Calculated properties

HSE06-D3(BJ)//r2SCAN+rVV10 run on a-Si3N4 with 4.3 NH2/nm² and 4.3 NH/nm², (cyclopentadienyl)tris(dimethylamido)hafnium adsorbed on a full inhibitor layer of benzenethiol (bound by PhSH + NH2* → C6H5S* + NH3; 3.4 per nm²), less one molecule per cell,, A = 1.16 nm² per cell (remark: not checked against measurements; one patch of a glass that a learned potential made; the slab has a lower form) finished: E_ads of the molecule (negative = bound) = -0.91 eV
rev-vdW-DF2//r2SCAN+rVV10 run on bare Ru(0001), H2 adsorbed on a full inhibitor layer of ethanol (bound by EtOH → C2H5O* + ½ H2; 5.7 per nm²), 1.57 nm² cell (remark: r2SCAN+rVV10 missed its lab check on layers' densities and losses; includes a rearrangement of the surface; the adsorbed molecule has a nearly broken bond) finished: E_ads of the molecule (negative = bound) = -0.09 eV
optB88-vdW//r2SCAN+rVV10 run on a-SiO2 slab with 4.1 surface OH per nm², NH3 adsorbed on a full inhibitor layer of bis(dimethylamino)dimethylsilane (bound by SiMe2(NMe2)2 + H* → SiC4H12N* + C2H7N; 2.1 per nm²), A = 1.45 nm² per cell (remark: r2SCAN+rVV10 missed its lab check on layers' densities and losses; one patch of a glass that a learned potential made; the slab has a lower form) finished: E_ads of the molecule (negative = bound) = -0.36 eV
RPBE//r2SCAN+rVV10 run on clean W(110), H2O adsorbed on a full inhibitor layer of hexanethiol (bound by HexSH → C6H13S* + ½ H2; 6.1 per nm²), A = 1.48 nm² per cell (remark: r2SCAN+rVV10 missed its lab check on layers' densities and losses; includes a rearrangement of the surface; the reference surface relaxed to a lower form) finished: E_ads of the molecule (negative = bound) = 0.91 eV
optB88-vdW//r2SCAN+rVV10 run on bare TiN(100) surface, bis(cyclopentadienyl)ruthenium adsorbed on a full inhibitor layer of butanal (bound by butanal → C4H7O* + ½ H2; 5.6 per nm²), A = 1.78 nm² per cell (remark: not checked against measurements) finished: E_ads of the molecule (negative = bound) = -0.78 eV
optB88-vdW//r2SCAN+rVV10 run on a-Al2O3 slab with 7.2 surface OH per nm², Mo(CO)6 adsorbed on a full inhibitor layer of ethanol (bound by EtOH + OH* → C2H5O* + H2O; 5.4 per nm²), A = 1.11 nm² per cell (remark: not checked against measurements; one patch of a glass that a learned potential made; the slab has a lower form) finished: E_ads of the molecule (negative = bound) = -0.76 eV
optB88-vdW//r2SCAN+rVV10 run on bare C54 TiSi2(001) surface, MoO2Cl2 adsorbed on a full inhibitor layer of trimethoxy(propyl)silane (bound by Si(nPr)(OMe)3 → SiC5H13O2* + CH3O*; 1.3 per nm²), A = 1.57 nm² per cell (remark: not checked against measurements; includes a rearrangement of the surface; the slab has a lower form) finished: E_ads of the molecule (negative = bound) = -4.50 eV
ωB97M-V//r2SCAN+rVV10 run on a-HfO2 slab with 6.7 surface OH per nm², (cyclopentadienyl)tris(dimethylamido)hafnium adsorbed on a full inhibitor layer of pyrrole (bound by pyrrole + OH* → C4H4N* + H2O; 3.3 per nm²), A = 1.19 nm² per cell (remark: not checked against measurements; one patch of a glass that a learned potential made) finished: E_ads of the molecule (negative = bound) = -1.18 eV
ωB97M-V//r2SCAN+rVV10 run on hydroxylated m-ZrO2(-111) with 4.5 bridging OH/nm², (cyclopentadienyl)trimethoxohafnium adsorbed, A = 1.33 nm² per cell (remark: not checked against measurements; includes a rearrangement of the surface) finished: E_ads of the molecule (negative = bound) = -3.74 eV
rev-vdW-DF2//r2SCAN+rVV10 run on clean Mo(110), Mo(CO)6 adsorbed on a full inhibitor layer of benzenethiol (bound by PhSH → C6H5* + S* + ½ H2; 2.0 per nm²), A = 1.54 nm² per cell (remark: not checked against measurements) finished: E_ads of the molecule (negative = bound) = -0.41 eV